Formula & Symmetry & System & Method & Remark & Result \\
\hline
gaseous AlMe2I & - & name: iododimethylaluminium & G0W0@ωB97X-D3(BJ)//ωB97X-D3(BJ) & not checked against measurements & ionization energy of occupied level 8, counted from the highest, degenerate levels grouped 20.9 eV; ionization energy of occupied level 9, counted from the highest, degenerate levels grouped 22.2 eV; ionization energy of occupied level 10, counted from the highest, degenerate levels grouped 22.2 eV \\
amorphous Ga-Zn oxide (Ga:Zn = 2:1) & - & O atom (bonded to 2 Ga and 1 Zn at 1.83 to 1.98 Å), defect-free, quenched sample 4 & r²SCAN & such values missed their lab check; a learned potential made the glass & ¹⁷O quadrupolar coupling constant C_Q 4.91 MHz; asymmetry parameter of the nuclear quadrupole interaction 0.59 \\
monoclinic ZrO$_2$($\bar{1}$11), initially bare, with O replaced by 2 Cl at 0.8 per nm² & - & recoil ejection of Cl from the surface, single recoil event of 6.208 eV, Cl knocked outward at 0° to the surface normal, starting 0.16 Å below the highest atom, 2 Cl-Zr bonds to the substrate, 1.33 nm² supercell at 0 K & r2SCAN molecular dynamics & - & restoring force on Cl at 9.18 fs 1.88 eV/Å; restoring force on Cl at 19.38 fs 1.97 eV/Å; restoring force on Cl at 28.8 fs 1.66 eV/Å; restoring force on Cl at 41.38 fs 1.26 eV/Å; restoring force on Cl at 55.44 fs 0.95 eV/Å; restoring force on Cl at 68.3 fs 0.70 eV/Å \\
single aluminum adatom at an A-type step, with its square microfacet, on Ir(111) & - & - & PBEsol & the same calculation in r2SCAN+rVV10 missed its lab check on barriers & diffusion barrier for hops on the terrace above the step 0.239 eV; energy barrier for hops parallel to the step, at its lower edge 0.830 eV; step-down diffusion barrier via the hopping mechanism, relative to the upper-edge site 0.215 eV; Schwoebel barrier for hopping over the step edge (descent saddle less terrace saddle) 0.003 eV; step-down diffusion barrier via atomic exchange, relative to the upper-edge site 0.694 eV; Ehrlich–Schwoebel barrier for exchange (step-descent saddle energy minus terrace saddle energy) 0.483 eV \\
isolated Ge atom dissolved interstitially in a-C:H (H atomic fraction 36%) & - & q = +1, midgap Fermi level, mean over the most stable site in each supercell & r2SCAN+rVV10 on r2SCAN geometries & not checked against measurements; the glass is a bond-switching model; charge or spin leaves the guest in some cells; the glass settled further in some cells & incorporation energy with respect to bulk Ge 3.33 eV; E$_{sol}$ vs. isolated Ge atom -0.73 eV \\
ZrF$_3$-NHZr(OH)$_3$ + HF/H$_3$O⁺ reaction (aq, Zr–N cleavage, cluster model of oxidized Zr nitride surface) & - & 3 additional explicit water molecules, 1 M preassociated etchant, incoming ligand binds to the metal first & ωB97M-V/SMD//B3LYP-D4 & this method missed its lab check; includes the metal's uptake of water; the metal may hold too few waters; forms with a further bridge, which can be much lower, were left out & electronic energy ΔE of the second TS (rupture of the Zr–N bond) measured from the separated reactants -283.6 kJ mol⁻¹ \\
hydroxylated anatase TiO$_2$ (001) facet with 4.7 singly coordinated OH groups per nm² & - & surface O atom (bonded to H and 2 Ti; 1.2 Å below the adsorbate-free surface's top heavy atom) beside reacted NF3 (split into NO (with O from the slab, with no bond to the surface) and 3 × F (on Ti)), surface coverage 0.78 nm⁻² & r2SCAN ΔSCF on r2SCAN+rVV10 geometries & its lab check passed, but had no case like this; the real surface's full reconstruction is left out; other products may be lower & O 1s binding energy (referenced to the vacuum level of the adsorbate-free surface, calibrated to one measured line) 537.17 eV; O 1s core-level shift with respect to the substrate line 1.52 eV; initial-state contribution to the substrate-referenced oxygen 1s binding-energy shift 0.35 eV; core-hole screening contribution to the O 1s BE shift relative to the substrate signal 1.17 eV \\
dissociation of adsorbed H$_2$O into OH* and H* on Ru(10$\bar{1}$5) carrying 0.6 p-cymene per nm² & - & 1.69 nm² cell, cymene: p-cymene & RPBE//rev-vdW-DF2 & not checked against measurements; the search may have missed a lower arrangement of the layer & energy of reaction with all species adsorbed separately -0.74 eV \\
NiAl intermetallic & #221 & bound I–vacancy pair, with the vacancy on the Ni site,, 8 Al and 6 Ni around the I atom, energy to form the vacancy counted, I2 gas as the I source, removed Ni placed in a pure Ni reservoir & PBEsol on rescaled r2SCAN geometries & not checked against measurements & heat of solution without zero-point correction 5.92 eV; impurity solution energy after r2SCAN zero-point correction 5.94 eV \\
amorphous Ta$_{50}$C$_{25}$N$_{25}$ with one added Re atom & - & initially placed in the largest voids and relaxed, averaged over sites & PBEsol on r2SCAN geometries & the same calculation in r2SCAN missed its lab check; a learned potential made the glass; a lower path may be missing; the glass settled further at some sites; single hops understate the barrier to diffusion & min E$_m$ (single hop) 2.28 eV; E$_{sol}$ at the saddle point of the easiest hop, referenced to bulk Re 2.67 eV \\
bixbyite In2O3 & Ia-3 & Os on In's site, on the In site with 6 O neighbours at a mean 2.18 Å, net spin 2 μB at charge +3 and 3 μB at charge +2, in a metastable form at charge +3 & HISS & the host also self-traps holes; such values missed their lab check & Franck-Condon photoionization energy for hole release from charge +3 1.51 eV \\
cobalt silicide CoSi$_2$ & #225 & bound H–vacancy pair, with the vacancy on the Co site,, hydrogen with 2 Si in its first coordination shell & r²SCAN & - & Bader charge on H -0.72 e; Bader atomic volume of hydrogen 6.0 Å^3 \\